DFT results

Within hybrid DFT (HSE06), Cs₂Ge₂O₃ in I2₁3, No. 199 is found to have a net magnetization of 0.00 μB per atom.

Ti₄Ir₂Au₂Zn in I4/mmm, No. 139 was studied in DFT (r2SCAN), where its net magnetization equals 0.00 μB per atom.